DFT results

amorphous InGaZnO4 (a-InGaZnO4), O atom (bonded to 2 In, 1 Ga and 1 Zn; 3.02 Å from the defect) at an O vacancy (charge +2; the missing O was bonded to 1 In, 2 Ga and 1 Zn; nearest metals In at 2.3 Å, Zn at 2.3 Å, Ga at 2.4 Å, Ga at 2.7 Å and Ga at 2.9 Å) | HSE06 on r2SCAN geometries (remark: such values missed their lab check; a learned potential made the glass; includes a lasting rearrangement of the glass) | ¹⁷O C_Q -1.99 MHz